Computed values

At the DFT (PBEsol) level, Cd4Zn2Se3S3 (Pc) (superlattice with a 2 + 2 repeat) shows a mean S–neighbor distance (4 nearest neighbors) of 2.469 Å and a mean Se–neighbor distance (4 nearest neighbors) of 2.566 Å. At the DFT (r2SCAN) level, CdHg2Zn3S6 (Cm) shows a mean S–neighbor distance (4 nearest neighbors) of 2.452 Å.